DFT results

Crystal, Space group, System, Functional, Remark, Result, measured
face-centered cubic platinum, -, -, DFT (PBEsol), doubtful, elastic constant C11 350.8 GPa; elastic constant C12 251.2 GPa, "C11 347 GPa (fcc), C12 250.7 GPa (single crystal, 300 K)"
SnGe2, P3m1, -, r2SCAN meta-GGA, -, formation energy 0.08 eV per atom, -
ScInAl2N4, I-4, +2% biaxial strain in the (001) plane, DFT-LDA, -, "energy relative to the unstrained cell 5.088 meV/atom; mean in-plane stress, positive in tension 3.240 GPa", -
CuPt-ordered In2PAs, R3m, "+3% biaxial strain in the (0001) plane, other dimensions held", HSE03, doubtful: the gap is so narrow that the bands may be crossed or inverted, calculated smallest direct gap 0.159 eV, -